DFT results

PBEsol on r²SCAN+rVV10 geometries run on vacuum-separated HfO2 (-111) slab containing 6 cation layers and constructed from the monoclinic structure (space group P21/c), with 2 H2O taken up on each face, doped with 2 N for O and 1 O vacancy per 44 Å² cell, dopants in the second cation layer (remark: the same calculation in r2SCAN+rVV10 missed its lab check) finished: energy of segregation from the center of the slab (negative if exothermic) = -0.049 eV per N